## attack of H3PO4(aq) that breaks the Si–N bond of Si(NH2)2(OH)-NHSiH3 (a cluster representing silicon nitride), 6 further explicit waters, etchant at 1 mol/L, associative path
ωB97M-V/SMD//B3LYP-D4 results
remark: this method missed its lab check
Gibbs free energy of the third intermediate (adduct) relative to the separated reactants at 25 °C: -40.8 kJ mol⁻¹
ΔG(TS4) vs. separated reactants (H transfer, 25 °C): -36.3 kJ mol⁻¹
ΔG_IM4 relative to the sum of the isolated reactants (adduct, T = 25 °C): -40.0 kJ mol⁻¹
ΔG‡ of TS5 measured from the separated reactants (2 H transfers, 25 °C): -28.7 kJ mol⁻¹
Gibbs free energy of the fifth intermediate (adduct) relative to the separated reactants at 25 °C: -73.5 kJ mol⁻¹
free energy of the sixth transition state (Si-N bond breaking) relative to the isolated reactants at 25 °C: -51.8 kJ mol⁻¹

## Si–O scission in SiF3–OAl(OH)3⁻ by HF2⁻ in aqueous solution (cluster model for Al-bearing silicate), 3 further explicit waters, etchant at 1 mol/L, associative path
PBE0-D3(BJ)/SMD//B3LYP-D4 results
remark: this method missed its lab check; continuum solvation is poor at so high a charge; includes the metal's uptake of water; the metal may hold too few waters; forms with a further bridge, which can be much lower, were left out
Gibbs free energy of the third intermediate (adduct) relative to the separated reactants at 25 °C: 11.6 kJ mol⁻¹
TS4 Gibbs energy ΔG referenced to the separate reactants at 25 °C (Si–O bond rupture): 36.1 kJ mol⁻¹
Gibbs free energy of the product complex relative to the separated reactants at 25 °C: -7.8 kJ mol⁻¹

## aqueous-phase scission of the niobium–oxygen bond in NbO(OH)2-ONbO(OH)2 (a molecular model for Nb2O5) by H2O2 (whose oxygen–oxygen bond stays intact), 3 further explicit waters, etchant at 1 mol/L, a path on which the metal first binds the new group
r2SCAN-D4/SMD//B3LYP-D4 results
remark: this method missed its lab check; includes the metal's uptake of water; the metal may hold too few waters; forms with a further bridge, which can be much lower, were left out
IM3 free energy (ΔG) measured from the separate reactants at 25 °C with a new group other than water attached to the metal before bond cleavage: -61.8 kJ mol⁻¹
Gibbs free energy of the product complex relative to the separated reactants at 25 °C: -36.7 kJ mol⁻¹

## aqueous-phase Mo–O bond scission in the MoO3 cluster model MoO2(OH)-OMoO2OH by CH3COOH, 3 further explicit waters, etchant at 1 mol/L, a path on which the metal first binds the new group
PBE0-D3(BJ)/SMD//B3LYP-D4 results
remark: this method missed its lab check; includes the metal's uptake of water; the metal may hold too few waters; forms with a further bridge, which can be much lower, were left out
IM3 free energy (ΔG) measured from the separate reactants at 25 °C with a new group other than water attached to the metal before bond cleavage: 36.1 kJ mol⁻¹
Gibbs free energy of the product complex relative to the separated reactants at 25 °C: 22.8 kJ mol⁻¹

## reaction Hf(OH)3-OHf(OH)3 + HO2⁻ (aq, Hf-O cleavage, anion O-O bond kept, HfO2 cluster model), 3 further explicit waters, etchant at 1 mol/L, a path on which the metal first binds the new group
ωB97M-V/C-PCM//B3LYP-D4 results
remark: this method missed its lab check; includes the metal's uptake of water; the metal may hold too few waters; forms with a further bridge, which can be much lower, were left out
IM3 free energy (ΔG) measured from the separate reactants at 25 °C with a new group other than water attached to the metal before bond cleavage: -208.2 kJ mol⁻¹
TS4 Gibbs energy ΔG referenced to the separate reactants at 25 °C (Hf–O bond rupture): -161.9 kJ mol⁻¹
Gibbs free energy of the product complex relative to the separated reactants at 25 °C: -179.4 kJ mol⁻¹

## Si(C6H5)(OH)2-OSiH3 + HF + H3O⁺ Si-O bond-cleavage step in water, on a cluster model of a low-κ film or silane monolayer, 3 further explicit waters, etchant at 1 mol/L, its parts already together, associative path
ωB97M-V/C-PCM//B3LYP-D4 results
remark: this method missed its lab check
Gibbs free energy of the third intermediate (adduct) relative to the separated reactants at 25 °C: 37.6 kJ mol⁻¹
Gibbs free energy of the product complex relative to the separated reactants at 25 °C: 6.6 kJ mol⁻¹

## the aqueous cleavage of the Si-N bond of SiF3-NHSi(NH2)3 (a cluster model of silicon nitride) by HF with H3O⁺, 3 further explicit waters, etchant at 1 mol/L, its parts already together, associative path
r2SCAN-D4/SMD//B3LYP-D4 results
remark: this method missed its lab check
Gibbs free energy of the third intermediate (adduct) relative to the separated reactants at 25 °C: -89.6 kJ mol⁻¹
ΔG_IM4 relative to the sum of the isolated reactants (adduct, T = 25 °C): -84.6 kJ mol⁻¹
ΔG of TS5 (Si–N cleavage) vs. separated reactants at 25 °C: -70.7 kJ mol⁻¹
Gibbs free energy of the product complex relative to the separated reactants at 25 °C: -101.8 kJ mol⁻¹

## aqueous cleavage of the Si-O bond of SiF3-OAl(OH)3⁻ (a cluster model of a silicate of Al) by water (helped by H3PO4), 3 further explicit waters, etchant at 1 mol/L, associative path
LC-ωPBE-D3(BJ)/SMD//B3LYP-D4 results
remark: this method missed its lab check; includes the metal's uptake of water; the metal may hold too few waters; forms with a further bridge, which can be much lower, were left out
Gibbs free energy of the third intermediate (adduct) relative to the separated reactants at 25 °C: -6.6 kJ mol⁻¹
ΔG_IM4 relative to the sum of the isolated reactants (adduct, T = 25 °C): -3.1 kJ mol⁻¹
Gibbs free energy of the product complex relative to the separated reactants at 25 °C: 0.2 kJ mol⁻¹